First-principles data

[PET-OMat-S (machine-learned potential)] CuI (space group Fm-3m) (remark: doubtful: it includes the strain energy of another functional's geometry): enthalpy of formation = -0.02 eV/atom; vs expt.: CuI (marshite, F-43m): formation enthalpy = -67.8 kJ/mol (298 K)